Calculated properties

LuMoO4 [C2/c] / PET-OMat-S (machine-learned potential) / cell volume per atom 11.9 A^3/atom
Zn7HgSe7Te [P3m1, #156], -1% uniaxial strain along [0001] / r2SCAN / total energy per atom referenced to zero strain 0.840 meV per atom / applied uniaxial stress (σ > 0 for tension) -1.025 GPa
Bi3SbTe3 [P21/m, #11] / optPBE-vdW / theoretical band gap 0.55 eV
Mo10B4AsP [I422, #97], -2% uniaxial strain along [100] / PBEsol / mean density of states in a window of roughly ±0.4 eV centred on E_F 0.648 states/eV per atom / total energy per atom referenced to zero strain 5.275 meV per atom / applied uniaxial stress (σ > 0 for tension) -6.810 GPa